1. orthorhombic SiAs2 (Pbam), Te on As's site, site 4h at 0.1 0.61 0.5, in the growth that favours it most: r2SCAN+rVV10 with HSE06 band edges (remark: further charges may be stable) formation energy in the +1 charge state with the Fermi level at the valence band maximum -0.07 eV, formation energy in the 0 charge state with the Fermi level at the valence band maximum 0.95 eV, formation energy in the -1 charge state with the Fermi level at the valence band maximum 2.71 eV
2. hafnium silicate (HfSiO4) (I4_1/amd, No. 141), P–P defect pair (PSi–PSi): r²SCAN metastable trap level Et − Ev (+2/+1) 5.46 eV, metastable trap level Et − Ev (+1/0) 3.74 eV, metastable trap level Et − Ev (0/-1) 5.49 eV, metastable trap level Et − Ev (-1/-2) 4.80 eV, metastable trap level Et − Ev (-2/-3) 5.78 eV
3. Ta3S5(100) (P1, No. 1), terminated by S over TaS, S, S, Ta and TaS and, on the other side, terminated by Ta over S, S, TaS, S and TaS: r²SCAN mean surface excess energy per unit area 0.98 J/m², mean tensile surface stress averaged over in-plane directions 0.9 N/m
4. BaZn2O3 (Immm, No. 71), Fe on the Zn site (FeZn): HSE06 trap level Et − Ev (+2/+1) 0.14 eV, trap depth Ec − Et (+2/+1) 3.01 eV, trap level Et − Ev (+1/0) 2.16 eV, trap depth Ec − Et (+1/0) 0.99 eV